## a-InGaZnO<sub>4</sub> obtained at a quenching rate of 270 K ps⁻¹, In atom (bonded to 5 O; 2.53 Å from the defect) at interstitial H (charge +1; as a hydroxyl; nearest metals Zn at 2.3 Å, In at 2.5 Å, Zn at 2.8 Å, In at 2.9 Å and Zn at 3.1 Å)
LAK on r²SCAN geometries results
remark: such values missed their lab check, which had only other elements; a learned potential made the glass
C_Q (e²qQ/h) of ¹¹⁵In: 156 MHz